Calculated properties

* Ca₃Ge₂Li₄N₆ in C2/m: r2SCAN+rVV10 energy of formation -0.9 eV/atom
* Ti2Al2N in R-3m: r2SCAN meta-GGA bulk modulus 143 GPa
* CuHgP₅Si₃ in C2, (0 0 1) surface: r2SCAN meta-GGA ionization energy 4.6 eV
* C₅TaW₄ in Amm2: r2SCAN meta-GGA bulk modulus 382 GPa
* Au₄C₃Ta₄ in R3̄m, (0001) surface: r2SCAN meta-GGA work function 4.8 eV
* AcO₄V in Pnma: G0W0 from r2SCAN (with r2SCAN's spin-orbit coupling added) computed least direct gap by G0W0 with spin-orbit coupling 6.07 eV, computed excess of the least direct gap over the band gap by G0W0 with spin-orbit coupling 0.00 eV
* AlF₈Ga₂Rb in Cmme: r2SCAN+rVV10 density 4.13 g/cm³, energy above competing phases 54 meV/atom, cohesive energy 4.59 eV/atom
* Ba3O(CO4) in I4/mcm: G0W0 with spin-orbit coupling computed band gap 5.9 eV
* pyrite-type CdS₂: HSEsol energy of formation -0.5 eV/atom
* O₂Si in P1̄: r2SCAN meta-GGA bulk modulus 20 GPa; vs observed: O2Si (amorphous, fused silica): bulk modulus 36.6 GPa
* Cu₈O₃Ti₆ in P3̄: r2SCAN meta-GGA energy of formation -0.9 eV/atom
* B₄C₂KN₃ in Amm2, point defect V_N×, N-rich: r2SCAN meta-GGA defect formation energy 6.9 eV
* B₄Hf₂N₄Zr₅ in R3̄m: r2SCAN meta-GGA energy of formation -1.4 eV/atom
* orthorhombic Ge₅Y₃, (0 2 1) surface: r2SCAN meta-GGA surface energy 0.9 J/m2
* Li₆N₄Zn₃ in P3̄m1: r2SCAN meta-GGA bulk modulus 97 GPa
* ordered GaSe₀.₂₅S₀.₇₅ in P6₃/mmc: r2SCAN meta-GGA net moment 0.0 μB/atom
* BiGeTa₅W₁₇ in I4mm: r2SCAN meta-GGA net moment 0.0 μB/atom
* Pt₆SnZr in Fm3̄m, (2 1 1) surface: r2SCAN meta-GGA surface energy 1.9 J/m2
* FNOSr₃ in Pnma: HSE06 hybrid DFT net moment 0.0 μB/atom
* Ca₅O₁₃V₃ in P1̄, (0 0 1) surface: r2SCAN+U adsorption energy of H on an anion 0.29 eV
* ThFe2P2 in Pnma: r2SCAN+rVV10 net moment 0.0 μB/atom
* ordered ZrSiTe₀.₅Se₀.₅ in P4mm: r2SCAN+rVV10 volume 20 Å³/atom
* Ru2HfGe in Fm-3m: r2SCAN meta-GGA energy of formation -0.7 eV/atom
* K₄O₇V₂ in P2₁2₁2₁: r2SCAN meta-GGA volume 19 Å³/atom
* LiRhSSe in R3m: r2SCAN meta-GGA energy of formation -0.9 eV/atom
* CHfTi in F4̄3m: r2SCAN meta-GGA density 8.78 g/cm³, cohesive energy 6.95 eV/atom, states at Fermi level 0.339 per eV per atom
* C₇Sc₆Ta₂ in C2/m: r2SCAN meta-GGA energy of formation -0.7 eV/atom
* Co₂GeTi in Fm3̄m, (1 1 0) surface: r2SCAN meta-GGA (remark: on (110), next to Co and Ti) energy of NH3's fragments side by side in r2SCAN -2.08 eV
* AlTe in C2/m: evGW0 computed band gap 2.7 eV
* N₁₆WZr₁₅ in P6̄m2, (202̄1) surface: r2SCAN meta-GGA surface energy 2.2 J/m2
* W9InAs2 in P4/mmm: r2SCAN meta-GGA density 15.59 g/cm³, cohesive energy 6.62 eV/atom, states at Fermi level 0.476 per eV per atom
* ordered Cd₀.₅Zn₀.₅S in Pmn2₁: r2SCAN+rVV10 net moment 0.0 μB/atom